Computed values

Within LDA, Y2AlGaO6 (space group R3) (remark: doubtful: it includes the strain energy of another functional's geometry) is found to have an E_form of -3.45 eV atom⁻¹.

Within MACE-MPA-0+D3(BJ) (machine-learned potential), a 2D form of WMoSe3Te (space group C2/m) (1 layer) is found to have an E_form of -0.43 eV atom⁻¹.

Within SCAN, PbSiS3 (space group R3c) (remark: doubtful: it includes the strain energy of another functional's geometry) is found to have an E_form of -0.54 eV atom⁻¹.

GaAl2As3 (space group P3m1) was studied in PBE (remark: doubtful: it includes the strain energy of another functional's geometry), where its E_form equals -0.43 eV atom⁻¹.